First-principles data

- OH-terminated SiO₂(101) (α-cristobalite, single silanols, 4.9 OH nm⁻²), etch step (*O)HfF3 + HF(g) → *OH + HfF4(g) (HF breaking the last Hf-O back bond; once the site has reacted with 2 HF; Hf in place of the reacting Si atom; the site also has a dative bond to *OH), 1.63 nm² cell: r2SCAN+rVV10 (remark: the reference surface relaxed to a lower form) O–H distance of the newly created bond at the product geometry 0.97 Å